LaIrAl [Pnma] / r²SCAN / volume 21.0 Å³/atom